DFT results

HSE06 on r2SCAN geometries gives an O atom (bonded to 1 Ga and 2 Zn; to 1 Ga and 3 Zn without the defect; 1.42 Å from the defect) at interstitial H (charge -1; as a hydroxyl; nearest metals Zn at 2.2 Å, Zn at 2.4 Å, Zn at 2.4 Å, Zn at 2.5 Å and Zn at 2.6 Å) in non-crystalline Ga-Zn oxide of metal composition Ga:Zn = 1:2 (remark: such values missed their lab check; a learned potential made the glass; metals trap two of the electrons, and in HSE06 such forms are almost never as stable as charge +1; includes a lasting rearrangement of the glass; the sign means little, as η is near 1) an oxygen-17 quadrupolar coupling C_Q of -3.94 MHz. r²SCAN gives an O atom (bonded to 2 In and 1 Ga; 2.65 Å from the defect) at interstitial H (charge -1; as H on metal; nearest metals In at 2.0 Å, In at 2.0 Å, Ga at 3.0 Å, Ga at 3.2 Å and In at 3.5 Å) in non-crystalline In-Ga oxide of metal composition In:Ga = 2:1 (remark: such values missed their lab check; a learned potential made the glass; usually not the lowest form at this charge; includes a lasting rearrangement of the glass) an oxygen-17 quadrupolar coupling C_Q of 5.42 MHz and an electric field gradient asymmetry parameter of 0.08. LAK on r2SCAN geometries gives an O atom (bonded to 3 In and 1 Zn at 1.99 to 2.22 Å) in non-crystalline In-Zn oxide of metal composition In:Zn = 1:1 (defect-free, quenched sample 7) (remark: such values missed their lab check; a learned potential made the glass) an oxygen-17 quadrupolar coupling C_Q of -1.91 MHz. LAK on r2SCAN geometries gives an O atom (bonded to 3 Ga at 1.84 to 1.91 Å) in non-crystalline In-Ga oxide of metal composition In:Ga = 1:5 (defect-free, quenched sample 5) (remark: such values missed their lab check; a learned potential made the glass) an oxygen-17 quadrupolar coupling C_Q of 3.46 MHz. LAK on r2SCAN geometries predicts that an O atom (bonded to 2 In and 1 Zn; to 2 In, 1 Ga and 1 Zn without the defect; 3.72 Å from the defect) at an O vacancy (charge +2; the missing O was bonded to 2 In, 1 Ga and 1 Zn; nearest metals Ga at 2.0 Å, In at 2.1 Å, Zn at 2.2 Å, In at 2.2 Å and In at 3.4 Å) in amorphous In-Ga-Zn oxide (In:Ga:Zn = 3:2:1) (remark: such values missed their lab check; a learned potential made the glass) has an oxygen-17 quadrupolar coupling C_Q of 3.06 MHz. HSE06 on r2SCAN geometries gives an O atom (bonded to 2 Ga and 1 Zn; 3.04 Å from the defect) at an O vacancy holding one H (charge -1; as H on metal; the missing O was bonded to 2 Ga and 1 Zn; nearest metals Ga at 1.2 Å, Ga at 1.8 Å, Zn at 2.1 Å, Ga at 3.4 Å and Ga at 3.7 Å) in non-crystalline Ga-Zn oxide of metal composition Ga:Zn = 1:1 (remark: such values missed their lab check; a learned potential made the glass; metals trap two of the electrons) an oxygen-17 quadrupolar coupling C_Q of 6.57 MHz. r2SCAN with semicore states gives an O atom (bonded to 3 In and 1 Zn at 1.98 to 2.22 Å) in amorphous In-Zn oxide (In:Zn = 2:1) (defect-free, quenched sample 4) (remark: such values missed their lab check; a learned potential made the glass) an oxygen-17 quadrupolar coupling C_Q of 0.61 MHz. r2SCAN with semicore states gives an O atom (bonded to 1 Ga and 3 Zn at 1.88 to 2.16 Å) in amorphous Ga-Zn oxide (Ga:Zn = 1:5) (defect-free, quenched sample 5) (remark: such values missed their lab check; a learned potential made the glass) an oxygen-17 quadrupolar coupling C_Q of 4.03 MHz. r²SCAN gives an O atom (bonded to 3 Ga; 2.77 Å from the defect) at an O vacancy (charge +2; the missing O was bonded to 3 Ga; nearest metals Ga at 2.2 Å, Ga at 2.4 Å, Ga at 2.5 Å, Ga at 2.5 Å and Ga at 2.8 Å) in non-crystalline Ga-Zn oxide of metal composition Ga:Zn = 5:1 (remark: such values missed their lab check; a learned potential made the glass; includes a lasting rearrangement of the glass) an oxygen-17 quadrupolar coupling C_Q of 5.61 MHz and an electric field gradient asymmetry parameter of 0.14. HSE06 on r2SCAN geometries gives an O atom (bonded to 2 In and 2 Zn; 3.95 Å from the defect) at an O vacancy holding one H (charge +1; as H on metal; the missing O was bonded to 3 In and 2 Zn; nearest metals Zn at 1.9 Å, In at 2.1 Å, In at 2.5 Å, In at 2.7 Å and Zn at 2.7 Å) in non-crystalline In-Zn oxide of metal composition In:Zn = 1:2 (remark: such values missed their lab check; a learned potential made the glass) an oxygen-17 quadrupolar coupling C_Q of -3.50 MHz. r²SCAN gives an O atom (bonded to 1 In, 1 Ga and 1 Zn; 3.79 Å from the defect) at an O vacancy with one H 3.4 Å away (charge -1; as H on metal; the missing O was bonded to 2 In, 1 Ga and 1 Zn; the metals nearest to the vacant site are In at 1.5 Å, In at 1.8 Å, In at 2.6 Å, In at 2.8 Å and Ga at 3.4 Å) in amorphous oxide with a metal composition of In:Ga:Zn = 2:3:1 (remark: such values missed their lab check; a learned potential made the glass; metals trap two of the electrons, and in HSE06 such forms are almost never as stable as charge +1) an oxygen-17 quadrupolar coupling C_Q of -4.77 MHz and an electric field gradient asymmetry parameter of 0.22. r²SCAN predicts that an O atom (bonded to 2 In and 1 Ga; 2.93 Å from the defect) at an O vacancy holding one H (charge +1; as H on metal; the missing O was bonded to 2 In and 1 Ga; nearest metals Ga at 1.9 Å, In at 2.7 Å, Ga at 3.0 Å, Ga at 3.2 Å and In at 3.2 Å) in non-crystalline In-Ga oxide of metal composition In:Ga = 1:2 (remark: such values missed their lab check; a learned potential made the glass) has an oxygen-17 quadrupolar coupling C_Q of 5.96 MHz and an electric field gradient asymmetry parameter of 0.27. r2SCAN with semicore states predicts that an O atom (bonded to 2 Ga and 1 Zn at 1.80 to 1.93 Å) in amorphous Ga-Zn oxide (Ga:Zn = 2:1) (defect-free, quenched sample 4) (remark: such values missed their lab check; a learned potential made the glass) has an oxygen-17 quadrupolar coupling C_Q of 5.25 MHz. LAK on r2SCAN geometries predicts that an O atom (bonded to 3 In and 1 Ga; 3.37 Å from the defect) at an O vacancy holding two H (charge +2; as one H on metal and a hydroxyl; the missing O was bonded to 4 In; nearest metals In at 2.1 Å, In at 2.3 Å, In at 2.5 Å, In at 2.6 Å and Ga at 3.3 Å) in amorphous oxide with a metal composition of In:Ga:Zn = 4:1:1 (remark: such values missed their lab check; a learned potential made the glass) has an oxygen-17 quadrupolar coupling C_Q of -2.35 MHz. LAK on r2SCAN geometries gives an O atom (bonded to 2 In and 2 Ga; 2.89 Å from the defect) at an O vacancy with one H 2.1 Å away (charge -1; as H on metal; the missing O was bonded to 3 Ga; the metals nearest to the vacant site are Ga at 1.7 Å, In at 1.7 Å, Ga at 2.7 Å, Ga at 3.3 Å and Ga at 3.4 Å) in non-crystalline In-Ga oxide of metal composition In:Ga = 1:1 (remark: such values missed their lab check; a learned potential made the glass; metals trap two of the electrons, and in HSE06 such forms are almost never as stable as charge +1; includes a lasting rearrangement of the glass) an oxygen-17 quadrupolar coupling C_Q of 2.99 MHz. LAK on r2SCAN geometries gives an O atom (bonded to 2 Ga and 1 Zn; 3.35 Å from the defect) at an O vacancy (charge 0; the missing O was bonded to 2 In, 1 Ga and 1 Zn; nearest metals In at 1.7 Å, Zn at 1.9 Å, Ga at 2.1 Å, In at 2.7 Å and Zn at 3.7 Å) in amorphous oxide with a metal composition of In:Ga:Zn = 2:1:3 (remark: such values missed their lab check; a learned potential made the glass) an oxygen-17 quadrupolar coupling C_Q of 5.47 MHz. r2SCAN with semicore states predicts that an O atom (bonded to 1 In, 1 Ga and 2 Zn at 1.83 to 2.36 Å) in amorphous oxide with a metal composition of In:Ga:Zn = 1:3:6 (defect-free, quenched sample 7) (remark: such values missed their lab check; a learned potential made the glass) has an oxygen-17 quadrupolar coupling C_Q of -3.52 MHz.